First-principles data

crystal & space group & functional & result \\
\hline
La$_3$VO$_6$ & #36 & r2SCAN+U shifted to the HSE06 gap & static refractive index n(0) 2.00; high-frequency dielectric constant ε$_∞$ 3.99; index of refraction at 589 nm 2.05; birefringence in the long-wavelength limit 0.033; optical birefringence at 589 nm 0.040; energy at which direct absorption first reaches 1 per micrometre 2.85 eV \\
Cs2Mo7O22 & C2/c & r2SCAN shifted to the HSE06 gap & static refractive index n(0) 2.07; high-frequency dielectric constant ε$_∞$ 4.27; index of refraction at 589 nm 2.13; birefringence in the long-wavelength limit 0.071; optical birefringence at 589 nm 0.076; Abbe number V$_d$ 23 \\
Hf$_2$CoRhSb$_2$ & #6 & r2SCAN shifted to the HSE06 gap & static refractive index n(0) 3.89; high-frequency dielectric constant ε$_∞$ 15.1; index of refraction at 589 nm 5.13; birefringence in the long-wavelength limit 0.015; optical birefringence at 589 nm 0.103; energy at which direct absorption first reaches 1 per micrometre 2.00 eV \\
PbTiSiO$_5$ & #15 & r2SCAN shifted to the HSE06 gap & static refractive index n(0) 2.18; high-frequency dielectric constant ε$_∞$ 4.75; index of refraction at 589 nm 2.27; birefringence in the long-wavelength limit 0.134; optical birefringence at 589 nm 0.161; Abbe number V$_d$ 17 \\
Rb$_2$PmTbO$_4$ & #10 & r2SCAN shifted to the HSE06 gap & static refractive index n(0) 1.84; high-frequency dielectric constant ε$_∞$ 3.40; index of refraction at 589 nm 1.88; birefringence in the long-wavelength limit 0.074; optical birefringence at 589 nm 0.080; Abbe number V$_d$ 38 \\
Li2ZrGeS4 & P2/m & r2SCAN shifted to the HSE06 gap & static refractive index n(0) 3.05; high-frequency dielectric constant ε$_∞$ 9.33; index of refraction at 589 nm 3.91; birefringence in the long-wavelength limit 0.717; optical birefringence at 589 nm 1.950; energy at which direct absorption first reaches 1 per micrometre 1.68 eV \\
Ag$_2$CuAlF$_6$ & #12 & r2SCAN shifted to the HSE06 gap & static refractive index n(0) 1.76; high-frequency dielectric constant ε$_∞$ 3.11; index of refraction at 589 nm 1.84; birefringence in the long-wavelength limit 0.244; optical birefringence at 589 nm 0.344; Abbe number V$_d$ 12 \\
Pb$_3$ZrTi$_2$O$_9$ & #8 & r2SCAN shifted to the HSE06 gap & static refractive index n(0) 2.35; high-frequency dielectric constant ε$_∞$ 5.54; index of refraction at 589 nm 2.44; birefringence in the long-wavelength limit 0.032; optical birefringence at 589 nm 0.037; Abbe number V$_d$ 23 \\
Zn2Sn2SbAs3 & C2 & r2SCAN+rVV10 shifted to the HSE06 gap & static refractive index n(0) 3.71; high-frequency dielectric constant ε$_∞$ 13.8; index of refraction at 589 nm 4.51; birefringence in the long-wavelength limit 0.222; optical birefringence at 589 nm 0.388; energy at which direct absorption first reaches 1 per micrometre 0.65 eV \\
Ba$_3$Zr$_2$Se$_7$ & #139 & r2SCAN+rVV10 shifted to the HSE06 gap & static refractive index n(0) 2.89; high-frequency dielectric constant ε$_∞$ 8.33; index of refraction at 589 nm 3.50; birefringence in the long-wavelength limit 0.054; optical birefringence at 589 nm 0.127; energy at which direct absorption first reaches 1 per micrometre 1.15 eV \\
Cs$_2$AgZn(SCN)$_5$ & #31 & r2SCAN shifted to the HSE06 gap & static refractive index n(0) 1.84; high-frequency dielectric constant ε$_∞$ 3.37; index of refraction at 589 nm 1.89; birefringence in the long-wavelength limit 0.209; optical birefringence at 589 nm 0.230; Abbe number V$_d$ 23 \\
Cs$_2$KAuF$_6$ & #225 & r2SCAN shifted to the HSE06 gap & static refractive index n(0) 1.59; high-frequency dielectric constant ε$_∞$ 2.54; index of refraction at 589 nm 1.62; Abbe number V$_d$ 22; energy at which direct absorption first reaches 1 per micrometre 3.09 eV; calculated energy difference ΔE (absorption onset minus band gap) 0.00 eV \\
Rb$_2$La$_2$CeS$_6$ & #12 & r2SCAN+rVV10 shifted to the HSE06 gap & static refractive index n(0) 2.13; high-frequency dielectric constant ε$_∞$ 4.54; index of refraction at 589 nm 2.28; birefringence in the long-wavelength limit 0.193; optical birefringence at 589 nm 0.279; energy at which direct absorption first reaches 1 per micrometre 2.69 eV \\
TiTaO$_4$ & #109 & r2SCAN+U shifted to the HSE06 gap & static refractive index n(0) 2.24; high-frequency dielectric constant ε$_∞$ 5.03; index of refraction at 589 nm 2.37; birefringence in the long-wavelength limit 0.141; optical birefringence at 589 nm 0.253; energy at which direct absorption first reaches 1 per micrometre 2.43 eV \\
Rb$_3$KVCl$_6$ & #167 & r2SCAN+U+rVV10 shifted to the HSE06 gap & static refractive index n(0) 1.64; high-frequency dielectric constant ε$_∞$ 2.68; index of refraction at 589 nm 1.66; birefringence in the long-wavelength limit 0.008; optical birefringence at 589 nm 0.009; Abbe number V$_d$ 45 \\
Bi$_3$WO$_7$ & #5 & r2SCAN+U shifted to the HSE06 gap & static refractive index n(0) 2.58; high-frequency dielectric constant ε$_∞$ 6.67; index of refraction at 589 nm 3.02; birefringence in the long-wavelength limit 0.105; optical birefringence at 589 nm 0.678; energy at which direct absorption first reaches 1 per micrometre 1.72 eV \\